tetragonal intermetallic KBi2 (space group I4_1/amd, No. 141) by PBE (remark: doubtful) => density of states within about 0.4 eV of the Fermi energy 0.521 states/eV per atom